Computed values

| Compound | Space group | Case | Functional | Remark | Smallest-magnitude principal value of the ¹⁷O hyperfine tensor [MHz] | ¹⁷O HFC principal value A_ii (second largest in magnitude) [MHz] | Oxygen-17 hyperfine interaction tensor eigenvalue farthest from zero [MHz] | Core-polarization contribution to the ¹⁷O isotropic hyperfine coupling constant [MHz] |
|---|---|---|---|---|---|---|---|---|
| α-quartz silicon dioxide | - | (Ga_{Si} + N_{O}) complex, charge 0, spin 1, about C1 symmetry, nucleus: O with 1 Si at 1.59 Å and 1 Ga at 1.77 Å, 2.8 Å from the atom with the most spin | HSE06 | - | -2.58 | -3.09 | -14.8 | 3.15 |
| monoclinic hafnium dioxide | - | Ru_{i}, charge +1, spin 1/2, about Ci symmetry, nucleus: O with 4 Hf at 2.13 to 2.28 Å, 3.37 Å from the atom with the most spin, mean of 2 alike | HSE06 | - | -0.70 | -0.74 | -2.71 | 0.33 |
| zinc(II) oxide | - | (Si_{Zn} + V_{Zn}) complex, charge +1, spin 1/2, about C1 symmetry, nucleus: O with 3 Zn at 2.00 to 2.01 Å, with the most spin | HSE06 | - | 71.3 | 71.5 | -309 | 109 |
| monoclinic ZrO2 | P21/c | vacancy of O next to a vacancy of O, charge +1, spin 1/2, on the O site with 4 Zr at a mean 2.21 Å and the O site with 3 Zr at a mean 2.09 Å, about C1 symmetry, nucleus: O with 4 Zr at 2.12 to 2.34 Å, 4.43 Å from the atom with the most spin | HSE06 | - | -2.79 | -3.15 | -15.4 | 2.48 |
| θ-aluminium oxide | - | (V_{Al} + V_{O}) complex, charge 0, spin 1/2, on the Al site with 4 O at a mean 1.77 Å and the O site with 3 Al at a mean 1.83 Å, about Cs symmetry, nucleus: O with 4 Al at 1.81 to 2.03 Å, 2.61 Å from the atom with the most spin, mean of 2 alike | HSE06 | - | -1.83 | -1.88 | -18.4 | 4.21 |
| ordered Hf0.5Zr0.5O2 | Pc | N_{O}, polar orthorhombic phase, Hf and Zr in alternate (001) planes, charge 0, spin 1/2, on the O site with 2 Hf and 1 Zr at a mean 2.11 Å, about C1 symmetry, nucleus: O with 2 Zr at 2.13 to 2.26 Å and 2 Hf at 2.14 to 2.24 Å, 2.78 Å from the atom with the most spin | HSE06 | this charge is never the stable one | -6.97 | -7.06 | -20.2 | 3.31 |
| bixbyite indium sesquioxide | Ia-3 | Zn_{In}, charge +1, spin 1, on the In site with 6 O at a mean 2.19 Å, about C2 symmetry, nucleus: O with 3 In at 2.16 to 2.27 Å, with the most spin, mean of 2 alike | HSE06 | a lower, rearranged state exists | 36.8 | 37.1 | -144 | 52.2 |